Calculated properties

Compound, Space group, Method, Result
YInSe2, R3m, DFT-r2SCAN, shear modulus (Hill average) 18.95 GPa; Young's modulus (Hill average) 48.76 GPa; elastic constant C11 67.41 GPa; elastic constant C12 23.20 GPa; elastic constant C13 22.21 GPa; elastic constant C33 72.47 GPa
Ba4Mg4Si3Ge, Pm, DFT-PBEsol, shear modulus (Hill average) 24.68 GPa; Young's modulus (Hill average) 60.86 GPa; highest zone-centre vibration of the computed cell 254.3 cm⁻¹; energy of mixing from BaMgSi and BaMgGe in the Pnma structure 0.119 meV/atom; Poisson's ratio (Hill average) 0.233; longitudinal speed of sound in a polycrystal 4.152 km/s
BaIrPtO6, P312, SevenNet-0 (machine-learned potential), shear modulus (Hill average) 22.89 GPa; Young's modulus (Hill average) 63.06 GPa; elastic constant C11 133.0 GPa; elastic constant C12 93.87 GPa; elastic constant C13 62.80 GPa; elastic constant C33 95.20 GPa
Nb2Zr2B3, C2/m, PET-OMAD-S (machine-learned potential), shear modulus (Hill average) 91.39 GPa; Young's modulus (Hill average) 229.7 GPa; highest zone-centre vibration of the computed cell 598.2 cm⁻¹; Poisson's ratio (Hill average) 0.257; longitudinal speed of sound in a polycrystal 6.553 km/s; transverse speed of sound in a polycrystal 3.750 km/s
CsAuO, I4/mmm, MACE-MPA-0 (machine-learned potential), shear modulus (Hill average) 8.39 GPa; Young's modulus (Hill average) 22.43 GPa; elastic constant C11 33.69 GPa; elastic constant C12 14.61 GPa; elastic constant C13 16.54 GPa; elastic constant C33 46.08 GPa
Ru3RhAl4, P4/mmm, MACE-MPA-0 (machine-learned potential), shear modulus (Hill average) 124.8 GPa; Young's modulus (Hill average) 308.7 GPa; elastic constant C11 368.9 GPa; elastic constant C12 110.3 GPa; elastic constant C13 104.5 GPa; elastic constant C33 383.1 GPa
Ta4Co3IrGe4, R3m, MACE-MPA-0 (machine-learned potential), shear modulus (Hill average) 48.79 GPa; Young's modulus (Hill average) 132.2 GPa; highest zone-centre vibration of the computed cell 202.2 cm⁻¹; energy of mixing from TaCoGe and TaIrGe in the P-43m structure 17.05 meV/atom; Poisson's ratio (Hill average) 0.354; longitudinal speed of sound in a polycrystal 4.354 km/s
BaCaAu2As2, P-3m1, MACE-MPA-0 (machine-learned potential), shear modulus (Hill average) 28.33 GPa; Young's modulus (Hill average) 71.50 GPa; elastic constant C11 114.0 GPa; elastic constant C12 41.71 GPa; elastic constant C13 27.87 GPa; elastic constant C33 58.19 GPa
K2AgAuS2, C2/m, PET-OMat-S+D3(BJ) (machine-learned potential), shear modulus (Hill average) 10.67 GPa; Young's modulus (Hill average) 27.51 GPa; Poisson's ratio (Hill average) 0.290; longitudinal speed of sound in a polycrystal 2.744 km/s; transverse speed of sound in a polycrystal 1.493 km/s; elastic Debye temperature 167.7 K
Cd2Zn3Se2Te3, Cm, Stillinger-Weber (force field), shear modulus (Hill average) 25.48 GPa; Young's modulus (Hill average) 66.30 GPa; Poisson's ratio (Hill average) 0.301; longitudinal speed of sound in a polycrystal 3.967 km/s; transverse speed of sound in a polycrystal 2.118 km/s; elastic Debye temperature 231.7 K
Ti2VMo2, R-3m, MACE-MPA-0 (machine-learned potential), shear modulus (Hill average) 41.90 GPa; Young's modulus (Hill average) 115.5 GPa; elastic constant C11 211.7 GPa; elastic constant C12 115.1 GPa; elastic constant C13 136.9 GPa; elastic constant C33 231.2 GPa
Ti2In2N, R-3m, PET-OMAD-S (machine-learned potential), shear modulus (Hill average) 71.85 GPa; Young's modulus (Hill average) 177.5 GPa; elastic constant C11 199.5 GPa; elastic constant C12 54.17 GPa; elastic constant C13 67.01 GPa; elastic constant C33 235.3 GPa
BaCa3Ag4Se2Te2F4, I4mm, SevenNet-l3i5 (machine-learned potential), shear modulus (Hill average) 19.08 GPa; Young's modulus (Hill average) 50.65 GPa; highest zone-centre vibration of the computed cell 313.5 cm⁻¹; energy of mixing from Ba2Ag2SeTeF2 and Ca2Ag2SeTeF2 in the P4mm structure 11.56 meV/atom; Poisson's ratio (Hill average) 0.327; longitudinal speed of sound in a polycrystal 3.608 km/s
Ba4Mg4SiGe3, Pm, DFT-r2SCAN, shear modulus (Hill average) 21.18 GPa; Young's modulus (Hill average) 52.33 GPa; energy of mixing from BaMgSi and BaMgGe in the Pnma structure 0.092 meV/atom; Poisson's ratio (Hill average) 0.236; longitudinal speed of sound in a polycrystal 3.741 km/s; transverse speed of sound in a polycrystal 2.200 km/s
Nb2W4Mo3, P-3m1, PET-OMAD-S (machine-learned potential), shear modulus (Hill average) 91.93 GPa; Young's modulus (Hill average) 245.8 GPa; elastic constant C11 369.6 GPa; elastic constant C12 188.4 GPa; elastic constant C13 194.3 GPa; elastic constant C33 363.9 GPa
La3YAu4Ge4, C2/m, PET-OMAD-S (machine-learned potential), shear modulus (Hill average) 38.42 GPa; Young's modulus (Hill average) 100.4 GPa; highest zone-centre vibration of the computed cell 205.5 cm⁻¹; energy of mixing from LaAuGe and YAuGe in the P63/mmc structure 0.625 meV/atom; Poisson's ratio (Hill average) 0.306; longitudinal speed of sound in a polycrystal 3.759 km/s
MgNi6In5, C2/m, SevenNet-l3i5 (machine-learned potential), shear modulus (Hill average) 15.97 GPa; Young's modulus (Hill average) 45.84 GPa; Poisson's ratio (Hill average) 0.435; longitudinal speed of sound in a polycrystal 4.032 km/s; transverse speed of sound in a polycrystal 1.365 km/s; elastic Debye temperature 186.0 K
ZnTiO3, Cmc2_1, DFT-PBEsol, shear modulus (Hill average) 63.67 GPa; Young's modulus (Hill average) 168.7 GPa; Poisson's ratio (Hill average) 0.325; longitudinal speed of sound in a polycrystal 6.925 km/s; transverse speed of sound in a polycrystal 3.528 km/s
NbNiAl2, I-4m2, PET-OMat-S (machine-learned potential), shear modulus (Hill average) 46.19 GPa; Young's modulus (Hill average) 124.4 GPa; elastic constant C11 186.6 GPa; elastic constant C12 135.7 GPa; elastic constant C13 99.71 GPa; elastic constant C33 177.2 GPa
Y3PTe2, P-3m1, PET-OMat-S (machine-learned potential), shear modulus (Hill average) 33.92 GPa; Young's modulus (Hill average) 86.58 GPa; elastic constant C11 109.2 GPa; elastic constant C12 33.28 GPa; elastic constant C13 51.12 GPa; elastic constant C33 90.37 GPa
Sc4CoRh5Sn4, Pm, PET-OMat-S (machine-learned potential), shear modulus (Hill average) 60.59 GPa; Young's modulus (Hill average) 156.7 GPa; highest zone-centre vibration of the computed cell 265.5 cm⁻¹; energy of mixing from Sc2Rh3Sn2 and Sc2Co3Sn2 in the R3m structure 3.518 meV/atom; Poisson's ratio (Hill average) 0.293; longitudinal speed of sound in a polycrystal 5.098 km/s
CuClI, P-1, SevenNet-0 (machine-learned potential), shear modulus (Hill average) 3.48 GPa; Young's modulus (Hill average) 9.05 GPa; Poisson's ratio (Hill average) 0.301; longitudinal speed of sound in a polycrystal 1.738 km/s; transverse speed of sound in a polycrystal 0.927 km/s; elastic Debye temperature 98.25 K
Ga4Al5InP4Sb6, Cm, PET-OMat-S (machine-learned potential), shear modulus (Hill average) 29.54 GPa; Young's modulus (Hill average) 74.88 GPa; highest zone-centre vibration of the computed cell 354.8 cm⁻¹; energy of mixing from Ga2Al3P2Sb3 and Ga2In3P2Sb3 in the R3m structure 7.662 meV/atom; Poisson's ratio (Hill average) 0.267; Vickers hardness (empirical estimate) 4.461 GPa
YTeBr, Pmmn, MACE-MPA-0+D3(BJ) (machine-learned potential), shear modulus (Hill average) 14.54 GPa; Young's modulus (Hill average) 36.14 GPa; Poisson's ratio (Hill average) 0.243